formula  symmetry  theory  result
Zr3Ru4P4  Immm, orthorhombic  r2SCAN  average interband ε₂ between 800 and 2500 nm 29
Zr2Cu2Al3  Cmcm  r2SCAN  average Zr Bader charge 1.31 e; average Cu Bader charge -1.47 e; average Al Bader charge 0.11 e
Hf5CoRu4  P4/mmm, tetragonal  r2SCAN  minimum Hf–Co interatomic distance 2.77 Å; minimum Hf–Ru interatomic distance 2.79 Å
Ho4Ni11In20  C2/m, monoclinic  r2SCAN  Ho 5d electron count per atom (filled states) 2.3; mean energy of the filled holmium 5d states measured from the Fermi level -2.45 eV; Ni 3d electron count per atom (filled states) 8.9; mean energy of the filled nickel 3d states measured from the Fermi level -1.67 eV; In 5s electron count per atom (filled states) 1.1; mean energy of the filled indium 5s states measured from the Fermi level -5.97 eV
Pd3CuAu4  C2/m, monoclinic  r2SCAN  CIE 1976 lightness 80; CIELAB red-green coordinate a* 2; CIE 1976 b* coordinate 4; CIELAB chroma C* 5
Rb4Np3PuSe8  R-3m, rhombohedral  r2SCAN+rVV10  hole effective mass in the ab plane 0.61 m_0; c-axis hole mass m_h,c 18 m_0
MgRh2Ir  Cmmm, orthorhombic  r2SCAN  average Mg Bader charge 1.61 e; average Rh Bader charge -0.55 e; average Ir Bader charge -0.50 e
Ta4CP2  P-62m, hexagonal  r2SCAN  ε′(633 nm) 3.8; optical dielectric constant (imaginary part, 633 nm) 23
La3MgRh8  R3m, rhombohedral  r2SCAN  DOS at the Fermi level 0.62 per eV per atom
epsilon-MoO3  -  r2SCAN+rVV10  C11 165 GPa; C12 54.2 GPa; C13 24.2 GPa; C22 283 GPa; C23 39.4 GPa; C33 43.6 GPa
Th(SeO3)2  P21/c, monoclinic  r2SCAN  distance to the convex hull 0.0 meV per atom; cohesive energy (E_coh) 5.09 eV per atom; theoretical density 5.77 g/cc; ΔE_f with SOC -1.970 eV per atom
Ba3O2S  P-3m1, trigonal  HSE06  computed band gap 2.97 eV
Ba7Al4Sn9  Fmm2, orthorhombic  HSE06  computed band gap 0.00 eV
Co3Be2Ge  P-3m1, trigonal  r2SCAN  mean atomic volume 9.6 A^3/atom
KAgMnCl4  P21/m, monoclinic  r2SCAN+U+rVV10  m*_DOS (electrons) 0.47 m_0; conduction band effective density of states N_c at 300 K 8.1e+18 cm⁻³; energy of the next same-spin conduction band above the lowest conduction band 0.81 eV; hole effective mass 3.9 m_0; m_dh* 7.6 m_0; effective density of states at the valence band edge at 300 K 5.2e+20 cm⁻³
Ca3Fe6Sn2O16  Pm, monoclinic  r2SCAN+U  Fe 3d electron count per atom (filled states) 5.7; mean energy of the filled iron 3d states measured from the valence band edge -6.09 eV; Sn 5s electron count per atom (filled states) 0.6; mean energy of the filled tin 5s states measured from the valence band edge -7.38 eV; Sn 5p electron count per atom (filled states) 0.9; mean energy of the filled tin 5p states measured from the valence band edge -4.84 eV
TiRhPdAu  Pmmm  r2SCAN  C44 114 GPa; C55 122 GPa; C66 136 GPa
CaZn2  P6/mmm  r2SCAN  unscreened free-carrier plasma energy ħω_p 6.58 eV; lowest plasmon energy 10.97 eV; plasmonic figure of merit −ε′/ε″ at 633 nm 2.2; solar absorptance of an opaque sample 23 %; visible light transmittance of a 10 nm film 48 %; hyperbolic window width 0.00 eV
Na3Sr2PaO6  C2/m, monoclinic  r2SCAN + SOC  valence-band spin-splitting energy 0.00 meV; valence-band spin-splitting coefficient α 0.00 eV Å; energy separation of the spin-split conduction bands 0.00 meV; coefficient α of the linear-in-k spin splitting in the conduction band 0.00 eV Å
Ga2SnBi2  P4/mbm  r2SCAN+rVV10  mean energy of the filled tin 5p states measured from the Fermi level -2.54 eV; Bi 6s electron count per atom (filled states) 1.8; mean energy of the filled bismuth 6s states measured from the Fermi level -10.74 eV; Bi 6p electron count per atom (filled states) 3.0; mean energy of the filled bismuth 6p states measured from the Fermi level -3.14 eV
Cs2CoCl4  Pnma, orthorhombic  HSE06  computed band gap 4.69 eV
Mg2CrWO6  P21/c, monoclinic  r2SCAN+U shifted to the HSE06 gap  static index of refraction (electronic only) 2.35; ε_∞ 5.52; n(589 nm) 2.41; long-wavelength birefringence 0.093; birefringence at 589 nm 0.206; direct-transition absorption onset at α = 1 × 10⁴ cm⁻¹ 1.44 eV
CrB-type ScSi  -  r2SCAN  C11 184 GPa; C12 46.5 GPa; C13 78.0 GPa; C22 249 GPa; C23 32.2 GPa; C33 219 GPa
Tb2Mo3Si4  P21/c, monoclinic  r2SCAN  interband ε_2 at 0.5 eV 70; interband ε_2 at 0.75 eV 35; interband ε_2 at 1 eV 31; interband ε_2 at 1.25 eV 28; interband ε_2 at 1.5 eV 22; interband ε_2 at 2 eV 19